{"formula": "(101)-oriented alpha-cristobalite SiO2 with 4.9 Q3 Si-OH surface sites per nm²", "case": "band of the O-H stretch of hydrogen-bonded OH bonded to Si (one mode per cell) at the reacting site after the step O-H* + HfCl4 → O-HfCl3* + HCl, 1.6 nm² cell", "xc": "rev-vdW-DF2", "remark": "not checked against measurements; the product may have lower forms", "infrared band strength per cell for out-of-plane polarisation [km/mol]": 120}
{"formula": "gaseous SeMe(NEt2)", "case": "name: (diethylamido)(methyl)selenium", "xc": "ωB97M-V without VV10//ωB97X-D3(BJ)", "remark": "not checked against measurements", "mean static electronic polarizability volume α′ [Å^3]": 15.0}
{"formula": "regular silicon–oxygen bond near the interface of SiO2 on Si0.75Ge0.25(001) strained to silicon", "case": "0.6 Å into the Si0.75Ge0.25 from interface 1, total charge 0, reaction: Si-O + HF → Si-F + H-O", "xc": "HISS", "remark": "one path at one site in one model; not checked against measurements", "initial-state energy relative to the isolated neutral site and gas-phase HF [eV]": 0.19, "E_TS − E(site⁰) − E(HF, gas) [eV]": 1.27, "formation energy of the final state from the neutral site and gas-phase HF [eV]": 0.80}
{"formula": "P63mc InN containing 2.0×10²¹ cm⁻³ of O_N substitutional defects (6.25% of N sites)", "case": "periodic array of neutral dopants, at the undoped r2SCAN lattice, no spin-orbit coupling", "xc": "DFT-r2SCAN", "remark": "not checked against measurements", "relative band velocity at E_F (doped/undoped, with the dopant-array band-folding correction)": 1, "spectral weight of the unfolded band at the Fermi surface [%]": 94, "O character of the band at the Fermi surface [%]": 4.7, "projected weight of the undoped band on the atom to be replaced, at the Fermi surface [%]": 3.7}
{"formula": "an O vacancy holding one H in amorphous In-W oxide (In:W = 5:1)", "xc": "DFT-HSE06", "remark": "a learned potential made the glass; not checked against measurements", "standard deviation over sites of the reaction energy per H for filling the vacancy from H2 gas, charge state 0 empty and +1 filled, Fermi level at the CBM [eV]": 1.03}
{"formula": "gas-phase ion-pair formation e⁻ + SeMe(OSiMe3) → SeMe⁻ + OSiMe3⁺ (rearranged) + e⁻", "xc": "B2GP-PLYP-D3(BJ)//ωB97X-D3(BJ)", "remark": "not checked against measurements", "thermodynamic threshold energy at 0 K [eV]": 7.08}
{"formula": "gaseous Ni(N(CH3)2)(tmeda)Cl", "case": "tmeda: tetramethylethylenediamine", "xc": "PBE0-D3(BJ)//ωB97X-D3(BJ)", "singlet–triplet splitting E(S) − E(T) [kJ/mol]": 23.9}
{"formula": "extra O atom at an interstitial site near the amorphous HfO2/amorphous In2O3 interface", "case": "1.7 Å into the amorphous HfO2 from interface 2, bonded to 2 In + 1 O at charge +2, bonded to 2 Hf + 1 In at charge -2, Fermi level at the VBM of amorphous In2O3, against O2 molecules", "xc": "DFT-r2SCAN", "remark": "one site in one model; the defect moves or rebonds away from this site; not converged with the cell's size; not checked against measurements", "formation energy, charge state -1 [eV]": 2.33}
{"formula": "Ga DB backed by three N atoms near the GaN(1-100)/SiO2 interface", "case": "0.7 Å into the GaN from interface 2, total charge 0, reaction: Ga• + H2O → Ga-OH + H", "xc": "DFT-r2SCAN", "remark": "one path at one site in one model; a doubtful saddle; no saddle lies above both ends; not checked against measurements", "E_TS relative to neutral DB + H2O(g) [eV]": 1.25}
{"formula": "β-Si3N4(0001) with 6.0 NH2 and 6.0 NH per nm²", "case": "etch step (*N)2(*NH)Si(CH3) + HF(g) + H2O(g) → (*N)2(*NH)SiF + CH4(g) + H2O(g) (HF replacing CH3, with H2O as the proton's relay), 1.50 nm² cell", "xc": "transition-state theory on HSE06-D3(BJ)//r2SCAN+rVV10 with a ωB97M-V cluster correction", "remark": "r2SCAN+rVV10 missed its lab check on barriers; a proton is already shared or passed in the adsorbed state", "log₁₀[k(25 °C)/s⁻¹] for reaction from the adsorbed complex": -23.5}
{"formula": "acid hydrolysis of the Si–O bond in SiF3-OSn(OH)3 (tin silicate cluster model) with H3O⁺ in aqueous solution", "case": "3 further explicit waters, etchant at 1 mol/L, associative path", "xc": "r2SCAN-D4/SMD//B3LYP-D4", "remark": "this method missed its lab check; includes the metal's uptake of water; the metal may hold too few waters; forms with a further bridge, which can be much lower, were left out", "Gibbs free energy of the reactant complex relative to the separated reactants at 25 °C [kJ/mol]": -37.4, "relative Gibbs energy of TS1 (Si-O bond forming and H transfer, 25 °C, separated reactants taken as zero) [kJ/mol]": -16.8, "relative free energy ΔG of the adduct IM1 at 25 °C (separated reactants taken as zero) [kJ/mol]": -26.6, "ΔG(IM2) relative to isolated reactants (adduct, T = 25 °C) [kJ/mol]": -24.3, "free energy at 25 °C of the third activated complex (cleavage of the Si-O bond) with the separated reactants taken as zero [kJ/mol]": -10.5, "free energy of the product complex with respect to the isolated reactants at 25 °C [kJ/mol]": -22.6}
{"formula": "hydroxylated monoclinic ZrO2(-111) with 4.5 bridging OH per nm²", "case": "ordered monolayer of the silanetriol C18H40O3Si (O-H* + R-Si(OH)3 → O-Si(OH)2R* + H2O, R = octadecyl), 4.51 molecules per nm², 2 per cell", "xc": "r2SCAN+rVV10 on rev-vdW-DF2 geometries", "remark": "not checked against measurements; the silanes aren't cross-linked; includes a rearrangement of the surface", "average reaction energy per adsorbate (uncoated surface and gas as reference, negative = favourable) [eV]": -2.55}
{"formula": "Li on Ta's site in amorphous Ta40W35Si25", "case": "mean over sites", "xc": "RPBE on r2SCAN geometries", "remark": "not checked against measurements; a learned potential made the glass; only 2 sites gave a value; sites were chosen for an easy hop of the host's atom", "solute–vacancy binding energy for an adjacent Ta vacancy (positive = attraction) [eV]": 0.19, "E_m into a neighbouring V_Ta [eV]": 0.18, "vacancy-assisted diffusion activation energy measured from the Ta self-diffusion value (difference of migration barriers, less the binding to the vacancy) [eV]": -0.84}
{"formula": "adsorbed AlH3 on Pt(111)", "xc": "rev-vdW-DF2", "remark": "this method missed its lab check on binding energies", "Gibbs free energy change on adsorption (harmonic) at 200 °C and 10 Pa [eV]": -2.34, "Gibbs free energy change on adsorption (harmonic) at 300 °C and 10 Pa [eV]": -2.10, "Gibbs free energy change on adsorption (harmonic) at 400 °C and 10 Pa [eV]": -1.86}
{"formula": "A-type La2O3", "case": "Al-Ge pair (Al_La–Ge_La), charge 0, spin 1/2, about C1 symmetry, nucleus: Ge with 3 O at 1.80 to 1.83 Å, part of the defect and with the most spin", "xc": "DFT-HSE06", "remark": "this charge is never the stable one", "germanium-73 quadrupole coupling constant (QCC) [MHz]": -14.6, "electric field gradient asymmetry parameter": 0.89, "spin density integrated over the atom's Voronoi cell [electrons]": 0.508, "s-orbital spin population in the atom's PAW sphere [electrons]": 0.159, "local p-channel spin population (PAW-sphere projection) [electrons]": 0.161, "d-projected spin magnetization within the atom's PAW sphere [electrons]": 0.011}
{"formula": "hydroxylated monoclinic-phase HfO2 (-111), OH site density 2.3 per nm² terminal plus 2.3 per nm² bridging", "case": "reaction O-Hf(C5H5)(NMe2)2* + O → O-HfO(C5H5)(NMe2)* + NMe2 (ligand's substitution by a radical; following O-H* + HfCp(NMe2)3 → O-Hf(C5H5)(NMe2)2* + HNMe2; the grafted Hf is bonded to two O of the surface), 1.31 nm² cell", "xc": "HSE06-D3(BJ)//r2SCAN+rVV10", "remark": "not checked against measurements; other bonds change too", "energy of the separated products relative to the separated reactants [eV]": -2.21}
{"formula": "a-In-Ga-O (cation ratio In:Ga = 1:1)", "case": "O atom (bonded to 2 In and 2 Ga at 1.99 to 2.23 Å), defect-free, quenched sample 7", "xc": "HSE06 on r2SCAN geometries", "remark": "such values missed their lab check; a learned potential made the glass", "electric quadrupole coupling constant C_Q of the O-17 nucleus [MHz]": 2.18}
{"formula": "Ta at the Σ3 (111)[1-10] STGB in bcc W", "case": "substituting for W, 1.44 solute atoms per nm²", "xc": "r2SCAN + Landauer transport", "remark": "this method missed its lab check on pure metals' clean boundaries; may not be converged", "ΔRA relative to the clean boundary [fΩ m²]": -0.010, "areal resistance [fΩ m²]": 1.46, "mean reflection coefficient for electrons [%]": 55.3, "Landauer–Büttiker conductance per unit area [×10¹⁵ S/m²]": 0.3788}
{"formula": "one F atom on free-standing pristine graphene", "xc": "r2SCAN+rVV10", "remark": "barely checked against measurements", "BE at the most stable site (vs. gas-phase atom, positive if bound) [eV]": 1.51, "E_ads(½ F2) at the deepest site [eV]": -0.67}
{"formula": "AbbA BccB → AbbA CaaC sliding of GaSe-type Ga2SSe (S-Ga-Ga-Se from the bottom) on GaSe-type Ga2SSe (Se-Ga-Ga-S from the bottom)", "case": "sites lettered from the bottom, anions in capitals", "xc": "HSE06-D3(BJ) on r2SCAN+rVV10 geometries", "remark": "not checked against measurements", "shift in the vacuum electrostatic potential step, Δ(V_above − V_below) [mV]": -0.8, "switchable 2D polarisation (half the magnitude of the change in vertical dipole per unit area) [pC/m]": 0.004}
{"formula": "clean AlN(10-10)", "case": "reaction GaCl3(g) → GaCl2* + Cl* (dissociative adsorption; GaCl2 goes to the N atom and Cl to the Al atom) at two top atoms that face each other across a trough (bare Al and bare N), 1.23 nm² cell", "xc": "r2SCAN+rVV10", "remark": "other bonds change too", "length of the newly formed Ga-N bond in the product [angstrom]": 1.96, "length of the newly formed Cl-Al bond in the product [angstrom]": 2.39}
{"formula": "zinc-blende ZnTe", "case": "H interstitial, charge -1", "xc": "DFT-PBEsol", "distance between H and its nearest Zn neighbour [angstrom]": 1.72, "distance between H and its 2nd closest neighboring Zn atom [angstrom]": 1.74, "d(H–Zn) for the 3rd–4th nearest Zn atoms [angstrom]": 2.78, "distance between H and its nearest Te neighbour [angstrom]": 3.09, "distance from H to each of its 2nd to 3rd closest Te neighbors [angstrom]": 3.10, "distance from H to each of its 4th through 5th closest Te neighbors [angstrom]": 3.13}
{"formula": "alpha-Al2O3", "sg": "R-3c, rhombohedral", "case": "O-site Te, net spin 0 μB at charge +4 and 1 μB at charge +3", "xc": "DFT-HSE06", "remark": "it has rearranged away from the named sites; one charge is never the lowest (negative U); an unsure charge correction; from an extrapolated curve; such barriers missed their lab check, and real ones can be far lower", "classical electron capture barrier at charge +4 from the configuration coordinate diagram [eV]": 1.72}
{"formula": "rock-salt CaO with 1 Ba for Ca in 16 formula units", "case": "stress-free, space group Im-3m, pseudocubic axes a ≤ b ≤ c", "xc": "r2SCAN+rVV10", "remark": "not checked against measurements", "cell length a [angstrom]": 4.833, "b [angstrom]": 4.833, "c-axis lattice constant [angstrom]": 4.833, "unit-cell volume per formula unit (V/Z) [Å^3]": 28.23}